DFT results

[r2SCAN+rVV10 shifted to the HSE06 gap] Ba₂LaRbTe₄ (#10): refractive index at 589 nm (at 44° from c) = 2.67, refractive index at 589 nm (along b) = 2.72, refractive index at 589 nm (at 26° from a) = 2.89
[r2SCAN shifted to the HSE06 gap] Rh₂S₃Sn₃ (#148): refractive index at 589 nm (across c) = 4.70, refractive index at 589 nm (along c) = 4.64
[r2SCAN+rVV10 shifted to the HSE06 gap] CsGeKS₂Te (#12): refractive index at 589 nm (along b) = 2.02, refractive index at 589 nm (perpendicular to the bc plane) = 2.18, refractive index at 589 nm (along c) = 2.36
[r2SCAN+rVV10 shifted to the HSE06 gap] Nb2SiSe4 (P21/c): refractive index at 589 nm (nearly perpendicular to the ab plane) = 3.22, refractive index at 589 nm (along b) = 4.23, refractive index at 589 nm (at 3° from a) = 4.56
[r2SCAN+rVV10 shifted to the HSE06 gap] C₁₈H₆Br₂N₂O₂ (#14): refractive index at 589 nm (along b) = 1.98, refractive index at 589 nm (at 43° from c) = 2.19, refractive index at 589 nm (at 19° from a) = 2.59
[r2SCAN+rVV10 shifted to the HSE06 gap] YS2Cl2 (P-1): refractive index at 589 nm (at 30° from b) = 1.97, refractive index at 589 nm (at 32° from a) = 2.15, refractive index at 589 nm (at 45° from c) = 2.35
[r2SCAN+rVV10 shifted to the HSE06 gap] AgBiCl₆K (#5): refractive index at 589 nm (at 37° from a) = 1.79, refractive index at 589 nm (at 41° from c) = 2.10, refractive index at 589 nm (along b) = 2.15
[r2SCAN+rVV10 shifted to the HSE06 gap] Cs5AsSe4Cl2 (Amm2): refractive index at 589 nm (along a) = 1.95, refractive index at 589 nm (along b) = 1.96, refractive index at 589 nm (along c) = 1.94
[r2SCAN+rVV10 shifted to the HSE06 gap] C₁₉H₁₆N₄S (#2): refractive index at 589 nm (at 38° from a) = 1.65, refractive index at 589 nm (at 31° from b) = 2.24, refractive index at 589 nm (at 53° from c) = 3.40
[r2SCAN+U shifted to the HSE06 gap] AlNbO₆V (#102): refractive index at 589 nm (across c) = 2.35, refractive index at 589 nm (along c) = 2.41
[r2SCAN shifted to the HSE06 gap + spin-orbit coupling] AtH₂Na₃ (#139): refractive index at 589 nm (across c) = 1.96, refractive index at 589 nm (along c) = 1.97
[r2SCAN shifted to the HSE06 gap] Ba₃N₃Os (#176): refractive index at 589 nm (across c) = 2.24, refractive index at 589 nm (along c) = 2.13